With DFT-r2SCAN, we obtain for an O atom (bonded to 1 In and 2 Ga; 2.89 Å from the defect) at an O vacancy (charge +2; the missing O was bonded to 3 In and 1 Ga; nearest metals In at 2.2 Å, Ga at 2.2 Å, In at 2.4 Å, In at 2.9 Å and Zn at 3.5 Å) in amorphous InGaZnO4 (remark: such values missed their lab check; a learned potential made the glass) a nuclear quadrupole coupling constant C_Q of ¹⁷O of 6.57 MHz and an EFG tensor asymmetry of 0.35.